Calculated properties

Crystal	Functional	Minimum Ta–Ta separation [angstrom]
the Σ3 (55-4)/(-1-18)[1-10] asymmetric tilt grain boundary in bcc Ta	DFT-r2SCAN	2.58